According to r²SCAN, B_{Mg}–B_{Mg} in magnesium oxide MgO (charge +2, Ci symmetry, local vibrational mode: the 3rd highest of 8, shared by the defect's B and B) has a displacement angle θ relative to ⟨110⟩ (other B of the two in the defect) of 2 °.